DFT results

| Formula | Functional | Remark | Result |
|---|---|---|---|
| a-Ge<sub>22</sub>As<sub>27</sub>Te<sub>9</sub>Se<sub>42</sub> | r2SCAN with HSE06's shift | a learned potential made the glass; this method failed a lab check: Tauc gap, between like materials | calculated optical band gap (Tauc) 1.13 eV |
| Fe<sub>68</sub>B<sub>32</sub> amorphous alloy | r2SCAN | a learned potential made the glass | mass per unit volume 7.109 g/cm^3; average number of nearest neighbors per atom 11.9; average distance between bonded atoms 2.395 Å; formation energy E<sub>f</sub> -0.0266 eV atom⁻¹ |
| a-As<sub>40</sub>Se<sub>45</sub>S<sub>15</sub> | a learned potential | - | density (d) 3.937 g/cm^3; atomic density 33.72 atoms/nm³; average number of nearest neighbors per atom 2.405 |
| a-Ge<sub>16</sub>Si<sub>44</sub>Te<sub>40</sub> | r2SCAN with HSE06's shift | a learned potential made the glass; this method failed a lab check: Tauc gap, between like materials | calculated optical band gap (Tauc) 0.801 eV |
| amorphous La67Hf25Ta8 oxide | r2SCAN+rVV10 | a learned potential made the glass | mass per unit volume 7.218 g/cm^3; modulus of elasticity 94.8 GPa; average cation coordination number 6.62; average distance between bonded atoms 2.359 Å; formation energy E<sub>f</sub> -3.70 eV atom⁻¹ |
| a-(Al<sub>2</sub>O<sub>3</sub>)<sub>0.8</sub>(Li<sub>2</sub>O)<sub>0.2</sub> | r2SCAN with HSE06's shift | a learned potential made the glass | calculated optical band gap (Tauc) 5.50 eV; refractive index (633 nm) 1.639 |
| a-(SiO<sub>2</sub>)<sub>0.62</sub>(BaO)<sub>0.38</sub> | r2SCAN | a learned potential made the glass | static k value 8.68 |
| amorphous Ge37Se39Te24 | r2SCAN+rVV10 | a learned potential made the glass | mass per unit volume 4.762 g/cm^3; modulus of elasticity 19.6 GPa; average number of nearest neighbors per atom 2.73; average distance between bonded atoms 2.495 Å; formation energy E<sub>f</sub> -0.0962 eV atom⁻¹ |
| a-Si<sub>0.75</sub>B<sub>0.25</sub>O<sub>0.805</sub>N<sub>0.714</sub> | r2SCAN with HSE06's shift | a learned potential made the glass | calculated optical band gap (Tauc) 5.48 eV; refractive index (633 nm) 1.686 |
| a-(Ta<sub>2</sub>O<sub>5</sub>)<sub>0.75</sub>(La<sub>2</sub>O<sub>3</sub>)<sub>0.25</sub> | r2SCAN | a learned potential made the glass | static k value 22.1 |
| a-Si<sub>0.85</sub>Ca<sub>0.15</sub>O<sub>0.705</sub>N<sub>0.763</sub> | r2SCAN with HSE06's shift | a learned potential made the glass | calculated optical band gap (Tauc) 5.11 eV; refractive index (633 nm) 1.811 |
| a-Al<sub>0.56</sub>Mg<sub>0.35</sub>B<sub>0.09</sub>O<sub>1.172</sub>N<sub>0.102</sub> | r2SCAN | a learned potential made the glass | static k value 8.20 |